Calculated properties

At the HISS level, C on O's site in monoclinic HfO2 [P21/c] (on the O site with 3 Hf neighbours at a mean 2.08 Å, net spin 0 μB at charge +4 and 1 μB at charge +3, in a metastable form at charge +3) (remark: it has rearranged away from the named sites; the host also self-traps holes; such values missed their lab check) shows an emission bandwidth at 0 K for hole capture by a center of charge +3 of 0.67 eV.